{"compound": "monoclinic Cd12As7Te2 (112) surface", "space_group": "C2/m", "method": "DFT (r2SCAN)", "surface energy [J/m2]": 0.34}